Computed values

Calculations on HgPbSn4TeSSe4 (Cmmm, orthorhombic) with r2SCAN-L (remark: doubtful: it includes the strain energy of another functional's geometry) yield an energy of mixing ΔE_mix (reference states: Pb2Sn4TeSSe4 and Hg2Sn4TeSSe4, both in space group Cmmm) of 0.427 meV/atom.
With TASK, we obtain for the SnGe3Se3Te(0 1 0) surface (Cm, monoclinic) (film 10.1 angstroms in thickness) an ionization energy of 4.86 eV.